DFT results

Q: What does DFT (PBEsol) give for Ni5U (space group F-43m, #216) (+1.5% biaxial strain parallel to (111)) (remark: without LO-TO splitting)?
A: The top optical phonon is 405 cm-1.

Task: estimate the PET-OMat-S (machine-learned potential) result for Ge4Ir4Zr3 (space group Immm, #71) (remark: without LO-TO splitting).
Answer: top optical phonon 292 cm-1

Q: What does DFT-LDA give for NiTa (space group Pm-3m, #221) (remark: without LO-TO splitting)?
A: The top optical phonon is 137 cm-1.

Q: What does PET-OMat-S (machine-learned potential) give for CoPd5 (space group Cmmm) (remark: without LO-TO splitting)?
A: The top optical phonon is 211 cm-1.

Task: estimate the HSE12 result for AgCaPb2 (space group P4/nmm, #129) (remark: without LO-TO splitting).
Answer: top optical phonon 168 cm-1

Task: estimate the EAM (force field) result for Al2MgPt5 (space group I4/mmm, #139) (remark: doubtful: it relaxed to a cell whose proportions differ from the given one's by over 8%; without LO-TO splitting).
Answer: top optical phonon 381 cm-1

Task: estimate the SevenNet-l3i5+D3(BJ) (machine-learned potential) result for AuC12Cl8N5O3 (space group C2, #5) (remark: without LO-TO splitting).
Answer: top optical phonon 2336 cm-1

Task: estimate the DFT (PBEsol) result for L12 AgCu3 (remark: without LO-TO splitting).
Answer: top optical phonon 231 cm-1

Task: estimate the PBEsol+D3(BJ) result for AuIn3P2Te2 (space group P-4m2) (remark: without LO-TO splitting).
Answer: top optical phonon 310 cm-1

Task: estimate the MACE-MPA-0 (machine-learned potential) result for MgLaNi2Al2 (space group P-3m1) (remark: without LO-TO splitting).
Answer: top optical phonon 301 cm-1

Q: What does PET-OMat-S (machine-learned potential) give for Al5As4B2P3 (space group R3m, #160) (remark: without LO-TO splitting)?
A: The top optical phonon is 697 cm-1.

Q: What does MACE-MPA-0 (machine-learned potential) give for Ca3FeMn2O9 (space group P3m1, #156) (remark: without LO-TO splitting)?
A: The top optical phonon is 630 cm-1.

Task: estimate the HSE06 hybrid DFT result for AgAuK2Te2 (space group P-6m2, #187) (remark: without LO-TO splitting).
Answer: top optical phonon 146 cm-1

Q: What does PET-OMat-S (machine-learned potential) give for Ga2In3Lu3Ni (space group P-62m, #189) (remark: without LO-TO splitting)?
A: The top optical phonon is 193 cm-1.

Task: estimate the DFT (PBEsol) result for Cs2F6LiRh (space group P-3m1, #164) (remark: without LO-TO splitting).
Answer: top optical phonon 576 cm-1

Task: estimate the GFN1-xTB (tight binding) result for Cu7Zn (space group Fm-3m, #225) (remark: without LO-TO splitting).
Answer: top optical phonon 138 cm-1